Simulation summary

At the r2SCAN with HSE06 band edges level, an oxygen vacancy in Pb2CuO(PO4)(SO4) [P21/m] (site 2e at 0.11 0.25 0.58, in equilibrium with the phases into which the crystal would decompose) (remark: further charges may be stable) shows an energy of formation for net charge +2 with the electron chemical potential at the VBM of -1.06 eV.